Computed values

| Formula | Symmetry | Functional | Result |
|---|---|---|---|
| magnesium mercury cadmium sulfide (MgHgCdS3) | No. 44 | PET-OMAD-S (machine-learned potential) | shear modulus (Hill average) 15.97 GPa; Young's modulus (Hill average) 43.87 GPa; Poisson's ratio (Hill average) 0.374; longitudinal speed of sound in a polycrystal 3.990 km/s; transverse speed of sound in a polycrystal 1.792 km/s; elastic Debye temperature 208.2 K |
| AuIn3As2Te2 | P-4m2 | PET-OMat-S (machine-learned potential) | shear modulus (Hill average) 19.08 GPa; Young's modulus (Hill average) 50.08 GPa; elastic constant C11 71.21 GPa; elastic constant C12 24.21 GPa; elastic constant C13 36.96 GPa; elastic constant C33 61.67 GPa |